Simulation summary

Compound, Space group, Functional, Mean Mn spin moment together with the spin it induces in its surroundings [μB]
orthorhombic MnLi5I8, Cmmm, r2SCAN, 4